Q: What does DFT-r2SCAN give for Ba2Pd6ZnIn in R-3?
A: The mean interband ε2 from 800 to 2500 nm is 32.

Q: What does DFT-r2SCAN give for Rh₃SrSb₂ in C2/m, no. 12?
A: The nearest neighbours (Rh–Sb) is 2.53 Å and the nearest neighbours (Sr–Sb) is 3.21 Å.